Relaxed structures from a DFT study of Ga on As's site near the interface of Al2O3 on In0.5Ga0.5As(110)

They can include metastable forms and reference structures, such as a clean host or a free molecule. Learned potentials proposed many of the starting structures, and made any amorphous part.

A periodic cell (Al60As53Ga31H4In24O90, charge -2), relaxed in HSE06:
262
Lattice="11.849 0 0 0 12.4576 0 0.4713 -0.3127 30.4117" pbc="T T T"
As 1.649 4.133 0.073
As 1.599 8.244 0.178
As 7.357 8.282 0.166
As 1.613 0.002 0.303
As 7.81 4.166 0.443
Ga 3.083 6.207 0.461
Ga 9.06 1.928 0.669
Ga 8.893 6.481 0.676
Ga 8.939 10.046 0.726
Ga 2.701 10.311 0.829
As 7.728 12.295 0.804
Ga 2.752 2.114 0.858
H 8.533 12.308 2.092
In 0.234 4.137 2.313
In 6.088 4.17 2.506
In 0.267 8.218 2.452
In 6.029 8.221 2.45
In 0.154 12.377 2.505
As 10.48 2.049 2.632
As 4.439 2.116 2.611
As 4.412 6.169 2.554
As 10.434 6.197 2.553
As 10.452 10.248 2.63
As 4.366 10.257 2.614
In 5.813 12.389 2.687
As 1.637 4.106 4.54
As 7.631 4.091 4.612
Ga 8.994 6.183 4.632
As 1.715 8.196 4.63
As 7.603 8.245 4.553
Ga 8.983 10.297 4.648
As 1.698 12.392 4.633
As 7.578 12.365 4.636
Ga 8.963 1.993 4.655
Ga 3.039 2.061 4.703
Ga 3.105 6.118 4.658
Ga 3.033 10.293 4.727
In 11.931 -0.056 6.721
As 4.431 1.973 6.743
As 10.321 2.005 6.698
In 0.127 4.07 6.745
In 6.008 4.062 6.704
As 10.319 6.125 6.69
As 4.447 6.154 6.717
In 6.032 8.209 6.668
In 11.918 8.194 6.689
As 10.349 10.303 6.702
As 4.436 10.29 6.753
In 6.022 12.378 6.752
As 1.684 8.208 8.749
Ga 2.969 2.047 8.816
Ga 8.981 1.971 8.807
As 7.601 4.043 8.795
Ga 1.676 4.056 8.76
Ga 2.976 6.07 8.755
Ga 8.973 6.129 8.792
As 7.607 8.21 8.772
Ga 2.998 10.279 8.797
Ga 8.969 10.289 8.773
As 1.688 12.356 8.79
As 7.598 12.358 8.84
In 11.965 4.028 10.772
As 4.44 6.13 10.793
In 11.911 8.174 10.804
As 4.431 10.259 10.842
As 10.323 10.275 10.846
In 5.997 -0.104 10.93
In 11.922 -0.089 10.854
As 4.403 1.931 10.896
As 10.303 1.977 10.921
In 5.97 4.018 10.859
As 10.308 6.09 10.896
In 6.02 8.182 10.867
Ga 3.079 6.082 12.829
As 1.7 4.024 12.945
Ga 8.892 6.084 12.91
As 1.71 8.171 12.859
Ga 3.106 10.245 12.921
Ga 8.877 10.296 12.859
As 1.722 12.311 12.933
Ga 8.911 1.926 12.959
Ga 3.075 1.957 12.987
As 7.528 4.011 12.983
As 7.565 8.18 12.984
As 7.505 -0.118 13.066
In 11.817 8.166 14.792
As 10.447 1.973 14.943
As 10.328 6.036 14.939
As 10.266 10.231 14.85
In 11.864 12.275 14.895
In 12.024 4.034 15.031
As 4.323 6.096 14.972
As 4.466 10.264 15.045
In 5.934 4.021 15.08
In 5.97 8.135 15.069
As 4.414 1.917 15.153
In 6.163 -0.101 15.368
Ga 2.539 6.332 16.668
Ga 2.744 9.932 16.765
As 7.85 3.847 16.949
Ga 8.965 10.252 16.931
Ga 2.803 1.937 17.025
Ga 8.984 6.026 16.996
As 1.641 12.212 16.991
As 1.057 8.191 17.084
Ga 9.472 1.832 17.189
As 7.576 8.069 17.192
As 1.451 4.14 17.349
As 7.821 -0.043 17.452
H 3.481 9.476 18.228
H 7.13 3.88 18.282
O 3.55 6.658 18.261
O 10.378 9.977 18.308
O 10.68 2.757 18.439
O 9.943 5.522 18.838
O 3.417 1.465 18.925
Al 11.255 4.352 19.006
O 10.476 0.43 19.111
O 4.986 4.115 19.128
Al 11.047 11.325 19.217
Al 2.129 0.15 19.322
Al 3.818 5.372 19.401
Al 3.874 8.008 19.369
Al 7.083 8.478 19.635
O 5.279 9.102 19.601
O 8.097 9.901 19.706
Al 9.78 9.122 19.755
O 0.839 11.182 19.8
Al 11.152 1.796 19.948
O 8.808 7.683 19.891
Al 4.025 2.74 19.986
O 6.318 11.613 20.101
O 2.818 4.149 20.239
O 3.273 11.283 20.231
O 1.116 1.381 20.273
Al 9.022 6.045 20.253
O 2.326 8.391 20.334
O 5.95 2.353 20.44
Al 6.245 4.074 20.378
O 4.572 6.642 20.411
Al 4.931 10.641 20.395
O 7.364 5.423 20.528
O 0.764 5.763 20.469
Al 1.96 10.116 20.557
O 10.955 3.613 20.699
O 11.321 8.557 20.707
Al 6.349 0.727 20.777
O 10.11 10.743 20.79
Al 8.148 11.241 20.765
Al 0.847 7.437 20.916
O 8.077 0.571 21.133
O 6.756 7.986 21.417
Al 1.693 4.666 21.494
Al 5.914 6.402 21.559
O 10.7 1.237 21.714
O 3.558 2.182 21.673
Al 1.865 1.828 21.792
O 5.421 4.589 21.875
O 9.87 5.951 21.869
Al 11.233 9.97 21.985
O 5.261 0.448 22.084
Al 9.047 1.451 22.247
Al 10.274 4.223 22.226
O 1.246 9.983 22.173
O 5.02 10.22 22.155
O 7.791 10.53 22.406
O 1.157 3.245 22.517
O 8.79 3.183 22.616
Al 6.506 9.286 22.569
O 2.644 5.474 22.739
O 0.612 7.137 22.743
O 1.443 0.542 22.966
Al 4.837 2.01 22.987
Al 10.672 7.184 22.997
Al 11.498 0.454 23.071
O 5.191 6.654 23.143
O 10.458 8.912 23.199
Al 4.343 5.078 23.327
O 11.083 11.271 23.305
Al 4.792 11.651 23.266
O 8.979 0.475 23.724
O 11.168 4.409 23.728
Al 1.998 9.701 23.741
O 6.483 2.016 23.875
Al 1.993 6.663 23.927
O 2.924 8.224 23.863
O 4.311 3.459 24.035
Al 7.992 11.428 23.954
Al 7.639 3.344 24.107
O 4.121 0.778 24.162
O 6.18 8.758 24.198
O 3.224 10.952 24.151
O 6.297 11.743 24.201
Al 0.505 3.028 24.31
O 11.218 1.591 24.382
Al 4.559 7.684 24.41
Al 2.377 0.591 24.491
O 10.162 6.734 24.618
Al 10.749 10.072 24.602
O 6.957 4.788 24.651
O 2.1 2.271 24.947
O 3.639 6.062 24.913
O 0.727 9.722 24.926
O 8.896 10.319 24.958
Al 9.541 1.323 25.234
Al 6.054 0.737 25.259
Al 11.276 5.364 25.267
O 8.854 2.959 25.351
O 0.941 6.431 25.401
Al 3.721 2.83 25.567
O 12.141 3.874 25.87
Al 6.586 8.528 25.913
O 7.754 0.524 25.957
Al 3.343 11.076 25.998
O 2.074 -0.156 26.052
O 7.56 7.034 26.072
Al 9.31 7.054 26.148
O 4.855 8.2 26.131
O 5.045 1.841 26.325
Al 6.882 5.337 26.285
O 4.959 11.481 26.303
O 10.799 10.346 26.371
Al 3.81 5.645 26.644
O 3.021 4.021 26.735
O 10.225 5.667 26.752
O 2.549 9.746 26.832
Al 0.677 9.98 26.777
Al 9.016 10.127 26.781
O 10.114 1.456 26.881
O 7.171 9.844 26.921
O 5.402 5.467 27.066
Al 1.21 6.857 27.148
Al 9.015 3.083 27.159
Al 1.357 3.702 27.294
O 9.481 8.396 27.267
O 2.928 7 27.426
O 7.758 4.335 27.479
Al 3.768 8.601 27.517
O 12.172 8.312 27.576
Al 7.955 0.377 27.721
Al 5.789 10.762 27.682
O 0.967 1.993 27.817
Al 1.783 0.342 27.855
O 0.764 5.317 27.949
O 0.519 11.478 27.955
O 9.103 11.5 27.961
Al 4.992 1.237 28.069
O 3.432 0.564 28.23
O 6.316 -0.092 28.279
Al 11.112 1.883 28.25
O 8.071 2.022 28.269
O 10.435 3.537 28.312
Al 10.88 5.242 28.348
O 4.779 9.607 28.472
Al 10.686 8.28 28.617
Al 10.745 11.506 28.787
Al 6.98 3.347 28.857
O 5.459 2.6 28.996
O 10.522 6.636 29.333
O 10.714 0.727 29.49
O 10.59 9.838 29.473
H 4.617 5.926 29.709

A periodic cell (Al60As53Ga31H4In24O90, charge +2), relaxed in HSE06:
262
Lattice="11.849 0 0 0 12.4576 0 0.4713 -0.3127 30.4117" pbc="T T T"
As 1.663 4.141 0.226
As 1.647 8.221 0.19
As 7.368 8.254 0.182
As 1.661 12.441 0.306
As 7.821 4.13 0.421
Ga 3.116 6.194 0.511
Ga 9.086 1.9 0.615
Ga 8.909 6.443 0.638
Ga 8.955 10.023 0.707
Ga 2.754 10.294 0.806
As 7.766 12.278 0.831
Ga 2.782 2.094 0.889
H 8.591 12.289 2.105
In 0.221 4.125 2.4
In 0.291 8.222 2.42
In 6.148 4.163 2.489
In 6.085 8.208 2.461
In 0.195 12.357 2.471
As 10.503 2.021 2.623
As 4.49 2.12 2.649
As 4.472 6.161 2.6
As 10.457 6.202 2.559
As 10.476 10.246 2.623
As 4.44 10.253 2.597
In 5.862 12.397 2.673
Ga 8.996 1.998 4.607
As 1.783 4.122 4.645
As 7.678 4.101 4.629
Ga 9.047 6.187 4.607
As 1.762 8.23 4.601
As 7.666 8.25 4.577
Ga 9.029 10.315 4.63
As 1.751 12.389 4.608
Ga 3.113 2.009 4.716
Ga 3.183 6.208 4.679
Ga 3.107 10.308 4.671
As 7.606 12.39 4.661
In 11.746 4.079 6.399
In 0.16 8.283 6.646
As 10.359 1.943 6.727
In 6.076 4.104 6.714
As 4.514 6.201 6.741
As 10.382 6.231 6.744
In 6.115 8.269 6.676
As 4.501 10.33 6.708
As 10.381 10.328 6.693
In 0.164 12.365 6.665
In 6.077 -0.047 6.778
As 4.449 2.036 6.801
As 7.666 -0.06 8.841
Ga 9.003 2.02 8.813
Ga 2.094 4.106 8.81
As 7.654 4.087 8.805
Ga 8.999 6.163 8.808
Ga 3.078 6.351 8.755
As 1.698 8.337 8.755
As 7.675 8.256 8.777
Ga 3.148 10.307 8.76
Ga 9.048 10.324 8.775
As 1.683 12.277 8.788
Ga 3.033 1.807 8.857
As 4.487 6.182 10.797
As 4.506 10.32 10.801
In 6.068 -0.052 10.916
In 12.006 -0.104 10.91
As 10.352 1.939 10.895
As 4.446 2.014 10.9
In 6.056 4.089 10.885
As 10.397 6.213 10.86
In 6.093 8.246 10.862
In 0.169 8.285 10.876
As 10.366 10.316 10.851
In 11.78 4.05 11.15
As 1.83 4.089 12.907
Ga 3.155 6.211 12.86
As 1.771 8.261 12.92
Ga 3.185 10.316 12.874
Ga 8.931 10.339 12.866
As 1.769 -0.104 12.957
As 7.587 -0.032 13.027
Ga 3.15 1.957 13.029
Ga 8.97 2.007 13.022
As 7.614 4.097 12.99
Ga 9.005 6.157 12.983
As 7.632 8.219 12.96
In 11.864 -0.127 14.905
In 11.944 8.319 14.943
As 10.276 10.287 14.869
As 4.606 10.376 14.871
As 10.466 2.033 14.992
In 12.039 4.09 15.032
As 4.402 6.15 14.973
As 10.443 6.164 14.997
In 6.036 4.082 15.126
In 6.024 8.2 15.059
As 4.474 2.005 15.156
In 6.23 -0.009 15.326
Ga 2.627 6.453 16.689
Ga 3.035 10.299 16.73
As 1.655 -0.088 16.909
Ga 8.918 10.264 16.937
Ga 2.813 2.046 17.029
As 7.927 3.829 16.976
Ga 9.014 6.022 17.029
As 1.388 8.484 17.129
As 7.58 8.071 17.177
As 1.503 4.263 17.294
As 7.811 -0.018 17.433
Ga 9.624 1.745 17.352
H 3.996 10.401 17.983
H 7.096 4.007 18.228
O 3.582 6.637 18.331
O 10.319 9.997 18.291
O 10.824 2.834 18.46
O 3.387 1.464 18.892
O 9.955 5.549 18.854
O 10.476 0.502 19.001
O 4.978 4.066 19.145
Al 11.325 4.453 19.116
Al 10.964 11.351 19.216
Al 2.093 0.141 19.29
Al 3.799 5.292 19.417
Al 3.848 7.854 19.578
Al 7.024 8.45 19.629
O 5.152 9.03 19.581
Al 9.724 9.11 19.728
O 8.034 9.878 19.687
O 0.778 11.188 19.719
O 8.745 7.666 19.864
Al 11.166 1.831 19.969
Al 4.011 2.689 19.995
O 6.25 11.57 20.072
O 2.762 4.095 20.219
O 3.183 11.271 20.234
O 1.098 1.363 20.27
Al 8.979 6.035 20.255
O 2.271 8.364 20.331
Al 4.841 10.615 20.34
O 5.922 2.299 20.42
Al 6.228 4.015 20.413
O 0.684 5.696 20.394
O 7.332 5.385 20.534
O 4.512 6.513 20.525
Al 1.863 10.106 20.527
O 10.918 3.607 20.742
O 11.265 8.543 20.662
Al 6.296 0.676 20.774
O 10.058 10.749 20.761
Al 8.069 11.196 20.777
Al 0.764 7.392 20.89
O 8.028 0.523 21.11
O 6.684 7.95 21.395
Al 1.645 4.618 21.488
Al 5.922 6.325 21.612
O 10.651 1.185 21.674
O 3.533 2.152 21.672
Al 1.845 1.789 21.798
O 5.427 4.509 21.919
O 9.807 5.935 21.867
Al 11.163 9.95 21.977
O 5.214 0.411 22.082
O 1.171 9.963 22.145
O 4.959 10.187 22.109
Al 8.997 1.406 22.232
Al 10.185 4.203 22.244
O 7.737 10.484 22.404
O 1.124 3.206 22.514
O 8.726 3.138 22.608
Al 6.435 9.255 22.555
O 2.605 5.445 22.709
O 0.55 7.072 22.696
O 1.397 0.507 22.96
Al 4.8 1.972 22.998
Al 10.613 7.152 23
Al 11.45 0.421 23.052
O 5.176 6.595 23.175
O 10.411 8.88 23.183
Al 4.737 11.606 23.245
Al 4.301 5.032 23.338
O 11.023 11.242 23.296
O 8.923 0.435 23.71
O 11.116 4.391 23.711
Al 1.942 9.668 23.712
O 2.867 8.184 23.826
O 6.428 1.965 23.89
Al 1.945 6.621 23.908
O 4.255 3.418 24.041
Al 7.935 11.388 23.96
Al 7.576 3.296 24.113
O 3.181 10.902 24.13
O 4.068 0.74 24.163
O 6.113 8.732 24.183
O 6.234 11.688 24.195
Al 0.446 2.997 24.285
O 11.159 1.564 24.354
Al 4.503 7.652 24.4
Al 2.326 0.569 24.485
O 10.104 6.709 24.617
Al 10.701 10.043 24.601
O 6.91 4.747 24.66
O 3.574 6.028 24.904
O 0.677 9.69 24.911
O 2.039 2.242 24.963
O 8.854 10.28 24.959
Al 9.492 1.282 25.22
Al 5.988 0.675 25.267
O 8.802 2.915 25.349
Al 11.213 5.34 25.251
O 0.887 6.395 25.382
Al 3.68 2.786 25.572
O 12.06 3.84 25.842
Al 6.533 8.499 25.898
O 2.037 -0.195 26.037
O 7.701 0.466 25.953
Al 3.302 11.027 25.966
O 7.506 7.005 26.072
Al 9.253 7.027 26.148
O 4.8 8.169 26.121
O 4.998 1.801 26.341
Al 6.83 5.305 26.288
O 4.905 11.46 26.312
O 10.758 10.313 26.383
Al 3.766 5.614 26.633
O 2.98 3.988 26.729
O 10.186 5.651 26.754
O 2.502 9.712 26.82
Al 0.641 9.944 26.765
Al 8.963 10.093 26.781
O 10.075 1.411 26.87
O 7.117 9.81 26.919
O 5.353 5.434 27.078
Al 1.168 6.809 27.129
Al 8.962 3.041 27.15
Al 1.305 3.665 27.209
O 9.432 8.364 27.279
O 2.882 6.962 27.431
O 7.707 4.294 27.485
Al 3.72 8.566 27.505
O 12.141 8.268 27.581
Al 7.896 0.332 27.714
Al 5.735 10.723 27.685
Al 1.745 0.331 27.798
O 0.933 1.989 27.82
O 0.737 5.254 27.94
O 0.49 11.469 27.958
O 9.054 11.463 27.975
Al 4.942 1.199 28.081
Al 11.072 1.858 28.226
O 6.264 -0.134 28.295
O 3.369 0.558 28.256
O 8.028 1.977 28.272
O 10.382 3.502 28.309
Al 10.85 5.2 28.33
O 4.718 9.572 28.483
Al 10.652 8.245 28.602
Al 6.932 3.301 28.844
Al 10.708 11.479 28.756
O 5.418 2.547 29.041
O 10.507 6.592 29.344
O 10.686 0.712 29.493
O 10.572 9.808 29.474
H 4.672 5.863 29.786
